First-principles data

| Crystal | Symmetry | Functional | Lattice constant a [Å] | Unit-cell parameter c [Å] |
|---|---|---|---|---|
| Mg2LaSi2 | P4/mmm, no. 123 | DFT-r2SCAN | 4.319 | 5.821 |